strontium tantalum niobium fluoride (Sr₂TaNbF₁₄) (space group #6); HSEsol (remark: doubtful: it includes the strain energy of another functional's geometry); energy of mixing from SrTaF7 and SrNbF7 in the P21/m structure 0.002 meV/atom
Ag₃In₃Te₅Se (space group #8); PET-OMAD-S (machine-learned potential); energy of formation -0.20 eV/atom
Nb5VMo2 (space group C2), -1.5% uniaxial strain along [100]; r2SCAN+rVV10; density of states within about 0.2 eV of the Fermi level 0.957 states/eV per atom
IrTeI (space group P3m1); HSE06+D3(BJ) (remark: doubtful: it relaxed to a cell whose proportions differ from the given one's by over 8%); mean electron mass 0.41 m_e
CdIn2GeO6 (space group R3); WC; theoretical smallest direct gap 1.216 eV
Be3ZnTe4 (space group P-43m); SevenNet-0+D3(BJ) (machine-learned potential); energy of mixing from ZnTe and BeTe in the F-43m structure 20.73 meV/atom
TlCdRhI6 (space group P312); DFT-PBEsol; bulk modulus 18 GPa
Zr-Al-Sn compound Zr₆AlSn (space group #123); DFT-PBEsol; density of states within about 0.2 eV of the Fermi level 0.888 states/eV per atom; shear modulus (Hill average) 46.73 GPa; Young's modulus (Hill average) 122.5 GPa; elastic constant C11 138.6 GPa; elastic constant C12 89.21 GPa; elastic constant C13 95.23 GPa
zirconium tungsten tin sulfide (ZrWSn₂S₈) (space group #12); DFT (r2SCAN); density of states within about 0.4 eV of the Fermi level 0.358 states/eV per atom
Mg-Ag-Zn compound MgAg₂Zn (space group #225); PET-OMAD-S (machine-learned potential) (remark: without LO-TO splitting); top optical phonon 249 cm-1
Ni-Pd-Ag compound NiPd₅Ag₂ (space group #10); PET-OMat-S (machine-learned potential); volume 15.3 Å³/atom
Pb2ZrTiO6 (space group Cm), -3% biaxial strain in the (010) plane; DFT-PBEsol; lowest optical phonon at the zone centre (negative if imaginary) 24.81 cm⁻¹